{"formula": "TiCo2Si", "sg": "Fm-3m", "case": "(110) surface, 4.0 Å film", "xc": "DFT (r2SCAN)", "electronic DOS in a window of about ±0.2 eV centered on the Fermi energy [states/eV per atom]": 0.653, "near-EF spin polarization [%]": 13.26, "maximum site-projected spin moment [μB]": 0.795}
{"formula": "Ga₄V₂Hf", "sg": "I4/mmm, No. 139", "xc": "DFT-PBEsol", "electronic DOS in a window of about ±0.2 eV centered on the Fermi energy [states/eV per atom]": 0.356}
{"formula": "Sn₂SSe₂Te", "sg": "Imm2, No. 44", "case": "(1 1 0) face, 10.9 Å film", "xc": "DFT (r2SCAN)", "electronic DOS in a window of about ±0.2 eV centered on the Fermi energy [states/eV per atom]": 0.272}
{"formula": "YSc2Ir3", "sg": "P4/mmm", "case": "(101) surface, 12.3 Å film", "xc": "SOGGA", "remark": "doubtful", "electronic DOS in a window of about ±0.2 eV centered on the Fermi energy [states/eV per atom]": 0.484}